Calculated properties

In5NPSb3 (Cm, #8)
functional: DFT (PBEsol)
theoretical band gap Eg: 0.00 eV

AuCNO (R-3, #148), with the lattice vectors of AgNCO
functional: rev-vdW-DF2
electron band mass: 1.25 m_e